Simulation summary

When RbB2O3F (P3) is calculated with DFT-r2SCAN, the crystal density is 3.26 g cm⁻³ and the cohesive energy Ec is 5.92 eV atom⁻¹.
We ran DFT-PBE on K2Cu2TiSe4 (P42/mcm) and found that its V/N is 25.3 Å³ per atom.